First-principles data

surface-hydroxylated m-HfO2(-111) (2.3 OH_t and 2.3 OH_br per nm²), surface Hf atom (bonded to 6 O, and to N of the adsorbate; 1.8 Å below the adsorbate-free surface's top heavy atom; one of 2 alike) beside the adsorbed product of the step O-H* + ZrCp(NMe2)3 → O-Zr(C5H5)(NMe2)2* + HNMe2, areal coverage of 0.76 per square nanometer
functional: HSE06 ΔSCF on r²SCAN+rVV10 geometries
remark: its lab check passed, but had no case like this; its calibration, in a metal, may not carry over; the product may have lower forms; less sure for a transition metal in a compound
core-level Hf 4f7/2 binding energy (from the vacuum level of the adsorbate-free surface, calibrated to one measured line): 21.32 eV